Au2S3 (space group Fdd2, no. 43) by GGA-PBE → average volume per atom 21.4 Å^3/atom